Formula; Symmetry; Theory; Volume [Å³ per atom]
Ga₂Al₂PAs₃; #6; PET-OMAD-S (machine-learned potential); 22.1
CdHgTe2; P-4m2; PBE+D3(BJ); 35.4